Calculated properties

beta-Ga2O3, substitutional osmium impurity at the gallium site (Os(Ga)), charge +2, spin 3/2, on the Ga site with 6 O at a mean 2.00 Å, about Cs symmetry, nucleus: O with 2 Ga at 1.90 to 2.06 Å and 1 Os at 1.92 Å, 1.92 Å from the atom with the most spin, mean of 2 alike | PBEsol on HSE06 geometries | ¹⁷O isotropic hyperfine coupling constant -3.08 MHz | A_dip(¹⁷O) (A∥ = A_iso + 2A_dip) -6.00 MHz | ¹⁷O quadrupole coupling constant 4.40 MHz | spin density integrated over the atom's Voronoi cell 0.204 electrons
otherwise clean GaN(10-10), reaction NH3(g) + CH3* → NH2* + CH4(g) (exchange with a surface group; the molecule's H atom bonds to the surface group's C atom, and the rest of the molecule stays on the surface) at a surface Ga atom, a neighbouring N bears H, 1.32 nm² cell | HSE06-D3(BJ)//r2SCAN+rVV10 (remark: not checked against measurements) | adsorption energy before reaction (negative if bound) -1.67 eV | reaction energy ΔE, separated reactants → separated products -0.39 eV | pre-desorption reaction energy, from separated reactants to adsorbed products -0.70 eV | energy of desorption of the gaseous product 0.31 eV
α-quartz SiO2 (P3221), Ga on Si's site next to interstitial Cu, charge -1, spin 1/2, about C1 symmetry, nucleus: O with 2 Si at 1.62 Å, 3.0 Å from the atom with the most spin | HSE06 (remark: this charge is never the stable one) | p-orbital spin population in the atom's PAW sphere 0.007 electrons
amorphous In-Ga-Zn-O (In:Ga:Zn = 1:3:6), H atom (neighbours In at 1.84 Å (which has 4 O), In at 2.10 Å (5 O); nearest O at 2.47 and 2.63 Å; H at 2.12 Å) at an O vacancy holding two H (charge 0; as two H on metals; the missing O was bonded to 3 In and 1 Zn; nearest metals Zn at 2.3 Å, In at 2.3 Å, In at 2.4 Å, In at 2.5 Å and In at 3.0 Å) | r2SCAN (remark: such values missed their lab check, which had only other elements; a learned potential made the glass) | NQCC C_Q for ²H 0.040 MHz | ηQ 0.63
Ce-doped SrHfO3 perovskite (1 Ce replacing Hf per 8 f.u.), relaxed to zero stress, P-1 symmetry, referred to the pseudocubic cell with a ≤ b ≤ c | PBEsol (remark: the same calculation in PBEsol on the r2SCAN+rVV10 structure missed its lab check) | ε∞,aa 4.53 | electronic dielectric constant ε∞ along b 4.57 | ε^∞_cc 4.57
Si, selenium substitutional paired with an antimony substitutional (Se(Si)–Sb(Si)), charge 0, spin 1/2, about C3v symmetry, nucleus: Si with 4 Si at 2.36 Å, 5.8 Å from the atom with the most spin, mean of 6 alike | DD-PBE0 on HSE06 geometries (remark: probably depends on the cell's size) | spin density integrated over the atom's Voronoi cell 0.007 electrons
surface step SiH3CH3* → CH3* + SiH3* on Si-terminated tetragonal MoSi2(112) with a preadsorbed Br coverage of 6.5 nm⁻², A = 1.24 nm² | harmonic transition-state theory on r2SCAN+rVV10//rev-vdW-DF2 (remark: the same calculation in rev-vdW-DF2 missed its lab check on clean surfaces' barriers; the layer has a lower arrangement that the search missed; the surface itself rearranges; the layer rearranges into a higher form than its reference, and a lower one may exist) | decadic logarithm of the reactive sticking coefficient at 300 °C in the absence of blocking by the layer -23.6
m-HfO2, lithium interstitial paired with a substitutional titanium impurity at the hafnium site (Li(i)–Ti(Hf)), spin-polarized, total moment 1 μB at charge state +2 and 0 μB at charge state +1 | r2SCAN (remark: the same atoms are lower as another defect; one charge would lose its carrier to a band; such values missed their lab check) | effective phonon energy ħΩ in charge state +2, along the +2/+1 configuration coordinate 22 meV | Franck–Condon shift dFC in charge state +1, from the geometry of charge state +2 0.96 eV | Huang–Rhys factor S for relaxation in charge state +1 from the geometry of charge state +2 29 | effective phonon energy ħΩ in charge state +1, along the +2/+1 configuration coordinate 27 meV | PL band width W(0 K) for electron capture by the +2 state 0.49 eV
Ni adatom on Ni/Si-terminated δ-Ni2Si(101), ideal bulk truncation, energetically most favorable termination | RPBE + transition-state theory with r2SCAN vibrations (remark: the same calculation in r2SCAN missed its lab check on pure metals' adatoms; a lower path may exist; uses lower magnetic states in which it wasn't relaxed) | log10 D of the defect itself, not weighted by its concentration, in cm²/s at 300 °C across [010] -12.8 | log10(δD_s / cm³ s⁻¹) at 100 °C across [010], stoichiometric crystal -33.7 | log10(δD_s / cm³ s⁻¹) at 300 °C across [010], stoichiometric crystal -25.0 | log10(δD_s / cm³ s⁻¹) at 400 °C across [010], stoichiometric crystal -22.6
In-Zn-O in the amorphous phase (In:Zn at. ratio 1:5), O atom (bonded to 1 In and 3 Zn; 2.69 Å from the defect) at an O vacancy (charge 0; the missing O was bonded to 1 In and 3 Zn; nearest metals Zn at 1.6 Å, Zn at 2.1 Å, Zn at 2.3 Å, In at 2.6 Å and Zn at 3.3 Å) | r2SCAN (remark: not checked against measurements; a learned potential made the glass; with the core hole its sign may differ) | initial-state contribution to the O 1s binding energy shift from the average over O atoms in the defect-free film 0.13 eV | O 1s binding energy shift without final-state effects, relative to the same atom in the absence of the defect 0.38 eV
amorphous In-Ga-Zn-O (In:Ga:Zn = 2:1:2), O atom (bonded to 1 In, 1 Ga and 2 Zn; 2.15 Å from the defect) at an O vacancy (charge +2; the missing O was bonded to 1 In, 1 Ga and 1 Zn; nearest metals Ga at 1.9 Å, Zn at 2.0 Å, In at 2.6 Å, Ga at 3.3 Å and Ga at 3.3 Å) | r2SCAN (remark: not checked against measurements; a learned potential made the glass; includes a lasting rearrangement of the glass; without the cell's charged background, about 0.2 eV higher per unit of positive charge; with the core hole its sign may differ) | initial-state contribution to the O 1s binding energy shift from the average over O atoms in the defect-free film 0.47 eV | O 1s binding energy shift without final-state effects, relative to the same atom in the absence of the defect 0.01 eV
wurtzite AlN (P63mc), Ge on Al's site next to Li on Al's site, charge 0, spin 1/2, about Cs symmetry, nucleus: Al with 4 N at 1.87 to 1.91 Å, 1.89 Å from the atom with the most spin, mean of 2 alike | HSE06 | ²⁷Al quadrupolar coupling constant 5.47 MHz | quadrupolar asymmetry parameter ηQ 0.39 | spin density integrated over the atom's Voronoi cell -0.003 electrons | integrated s spin density inside the atomic PAW sphere -0.003 electrons | p-orbital spin population in the atom's PAW sphere -0.005 electrons | integrated d spin density inside the atomic PAW sphere 0.003 electrons
TaB2 (P6/mmm), Re migration by the vacancy mechanism, on Ta's site, paired with a vacancy of Ta | r2SCAN | Bader charge of Re in the lowest-energy configuration 0.52 e | μ(Re) in the lowest-energy state 0 μB | relaxation volume Ω_rel of the lowest-energy state -5.2 Å^3 | minimum Re-B distance in the ground state 2.28 angstrom
Ru72Al18C10 in the amorphous state, quenched from the melt, no thermal motion | PBEsol + Kubo-Greenwood (remark: the same calculation in r2SCAN missed its lab check on glasses; some light atoms bonded to each other; a learned potential made the glass) | zero-temperature resistivity 131 μΩ cm
bare rutile TiO2(110), ordered monolayer of the sulfonic acid C6H6O3S (R-SO3H → RSO3* + H*, R = phenyl, H* on a surface anion) | optB88-vdW on rev-vdW-DF2 geometries (remark: not checked against measurements; sensitive to the slab's thickness; a small difference, which magnifies errors) | ΔE_rxn per additional molecule for a coverage change from 2.61 to 3.49 nm⁻² (exothermic if negative) -1.6 eV
reaction MoCp2Cl2* + Al* → MoCp2Cl* + AlCl* on Mo(110) | harmonic transition-state theory on r2SCAN+rVV10//rev-vdW-DF2 (remark: the same calculation in rev-vdW-DF2 missed its lab check on barriers; an adsorbate's ring lies on the surface, and has nearly left its metal; further bonds break past the saddle) | log10 of the reverse rate constant in s⁻¹ at 300 °C, per site at unit coverages -16.0